DFT results

VTlF2(11-20) in No. 166, t_film = 4.9 Å by HSE06 → work function 3.05 eV
IrPdSi2 in No. 11 by PBEsol → density of states within about 0.2 eV of the Fermi level 0.230 states/eV per atom, shear modulus (Hill average) 87.04 GPa, Young's modulus (Hill average) 227.8 GPa, Poisson's ratio (Hill average) 0.308, longitudinal speed of sound in a polycrystal 5.541 km/s, transverse speed of sound in a polycrystal 2.916 km/s
PtCu6(10-11) in No. 166, t_film = 10.4 Å by r2SCAN → density of states within about 0.2 eV of the Fermi level 0.324 states/eV per atom
KGaTe2 in No. 122 by PET-OMat-S (machine-learned potential) → volume 38.1 Å³ per atom
La3Pt2CuIn3(10-10) in No. 189, t_film = 13.3 Å by HISS (remark: doubtful: it includes the strain energy of another functional's geometry) → surface energy 1.22 J/m²
Pd12CuSn3 in P4/mmm, neutral Cu-on-Pd antisite (site 2 of 5), 32-atom cell, from the pure elements by PBEsol → formation energy 0.36 eV
MgV2O2F8 in No. 12, atomically thin sheet, N = 2 layers by HISS → calculated smallest direct gap 6.427 eV
rubidium copper trichloride (RbCuCl3) in No. 15, neutral vacancy on the Cu sublattice (site 1 of 2), 40 atoms per supercell, pure elements as reference by LDA (remark: doubtful: it includes the strain energy of another functional's geometry) → formation energy 1.65 eV
Ag2CdGeTe4 in No. 82, neutral Cd-on-Ge antisite, 32 atoms per supercell, pure elements as reference by MACE-MPA-0+D3(BJ) (machine-learned potential) → formation energy 0.25 eV
Sn3Sb2As(110) in No. 139, t_film = 12.0 Å by PBEsol → density of states within about 0.2 eV of the Fermi level 0.410 states/eV per atom
Cu2SnP2 in P-3m1, (10-11) surface, 5.9 Å film by HISS → calculated band gap 0.00 eV
PuRh3(111) in No. 221, t_film = 11.4 Å by HSE06 → calculated band gap 0.00 eV [experiment: bulk PuRh3 (AuCu3 type, Pm-3m): band gap 0 eV (metallic, no gap)]